Computed values

Task: estimate the r²SCAN shifted to the HSE06 gap result for NiCo4VS8 [R3m].
Answer: RI at 589 nm (polarization ⊥ c) 4.19 and refractive index along the c axis at 589 nm 3.27

Task: estimate the r²SCAN+rVV10 shifted to the HSE06 gap result for orthorhombic FrCeCdTe3 [No. 63].
Answer: refractive index for 589 nm light polarised parallel to the a-axis 2.50, n_b(589 nm) 2.38 and refractive index along the c axis at 589 nm 2.52

Q: What does r²SCAN shifted to the HSE06 gap+SOC give for monoclinic K2LaBiS4 [No. 10]?
A: The index of refraction at 589 nm almost perpendicular to the ab-plane is 2.54, the RI at 589 nm (vibration direction 4° from a) is 2.83 and the n_b(589 nm) is 2.90.

Q: What does r²SCAN+rVV10 shifted to the HSE06 gap give for monoclinic Tl2CuNpCl8 [No. 10]?
A: The principal refractive index at 589 nm (axis inclined 39° to c) is 2.11, the n_b(589 nm) is 2.19 and the RI at 589 nm (vibration direction 41° from a) is 2.41.

Q: What does r²SCAN+U shifted to the HSE06 gap give for triclinic Mg3V5O4(BO3)4 [No. 1]?
A: The refractive index for 589 nm light polarised at an angle of 42° to the b-axis is 1.35, the principal refractive index at 589 nm (axis inclined 30° to c) is 1.96 and the RI at 589 nm (vibration direction 40° from a) is 1.98.

Q: What does r²SCAN shifted to the HSE06 gap give for rhombohedral RbHoO2 [No. 166]?
A: The RI at 589 nm (polarization ⊥ c) is 1.87 and the refractive index along the c axis at 589 nm is 1.81.

Task: estimate the r²SCAN+U shifted to the HSE06 gap result for trigonal nickel(II) niobate (NiNb2O6) [No. 150].
Answer: RI at 589 nm (polarization ⊥ c) 2.38 and refractive index along the c axis at 589 nm 2.54

Task: estimate the r²SCAN+rVV10 shifted to the HSE06 gap result for tetragonal AgHgGaBr4 [No. 82].
Answer: RI at 589 nm (polarization ⊥ c) 2.23 and refractive index along the c axis at 589 nm 2.51